Simulation summary

Compound	Space group	System	Functional	Remark	Result
CsTmO2	R-3m	on the lattice of RbTmO2	PBEsol	-	polycrystalline longitudinal elastic wave velocity vl 4.729 km s⁻¹; transverse sound velocity vt of the polycrystalline aggregate 2.482 km s⁻¹; θD from elastic constants 326.3 K
intermetallic Co₃Ni₂AgIn₂	R3m, #160	-	r²SCAN+rVV10	-	density of electronic states g(E) within roughly 0.2 eV on either side of the Fermi level 0.736 states/eV per atom; near-EF spin polarization -60.18 %; maximum local spin moment 1.841 μB
Rb2LiRhF6	Fm-3m	-	PBEsol	-	atomic volume 13.8 A^3/atom
InAl5P2As4	P3m1	-	PET-OMAD-S (machine-learned potential)	-	minimum optical phonon frequency ω_min at the Γ point (imaginary modes negative) 35.27 cm-1
intermetallic Pt₃Ag₅	Cmmm, #65	-	HSE06	doubtful: it includes the strain energy of another functional's geometry	structural energy difference relative to the R3̄m form 42.34 meV atom⁻¹
barium strontium scandium oxide Ba₂SrScO₆	Fm3̄m, #225	at p = 2 GPa	SevenNet-l3i5 (machine-learned potential)	-	atomic volume 17.1 A^3/atom
NaHTe	P4/nmm	-	LDA	-	hole effective mass mh* harmonically averaged over directions 0.742 m₀; median optical transition energy 4.971 eV
Ba2HfSe4	P21/m	+3.38% shear strain between [100] and [010]	LDA	-	computed minimum direct band gap 2.008 eV
intermetallic Ti₂FePd₉	P4/mmm, #123	-	r2SCAN	-	atomic volume 14.7 A^3/atom
ordered Sr₀.₅Ca₀.₅O	R3̄m, #166	+2% (0001) biaxial strain, out-of-plane dimension fixed	HSE06	-	mean nearest-neighbour distance 2.507 Å; minimum first-shell coordination distance d_min of Sr 2.573 Å; distance from strontium to the furthest atom in its first coordination sphere 2.573 Å
InGaAl₄Sb₂As₄	C2/m, #12	-	HSE06	-	computed VBM–CBM gap 0.00 eV
intermetallic SrAg₄Zn	P6̄m2, #187	ε_biax = +2% in the (0001) plane	HSE06	-	computed VBM–CBM gap 0.00 eV